hydrogen-terminated Ge(111) surface, reaction Ge2H6(g) + H* → GeH3* + GeH4(g) (exchange with a surface group; the molecule's Ge atom gives one of its own H atoms to the leaving group, and takes the surface's) at a surface Ge atom, lateral cell area of 1.25 nm²
functional: r2SCAN+rVV10
remark: the saddle covers only part of the step
R(Ge-Ge) in the transition-state geometry, new bond: 4.37 Å
TS bond distance Ge-H, shorter of the two bonds formed in the reaction: 2.24 Å
distance between Ge and H at the transition state, the longer of two bonds the reaction forms: 2.97 Å
R(Ge-Ge) in the transition-state geometry, bond broken: 2.65 Å
TS bond length of the shorter of the two Ge–H bonds that are cleaved: 1.54 Å
transition-state interatomic distance of the Ge–H bond broken in the reaction, larger of two values: 1.56 Å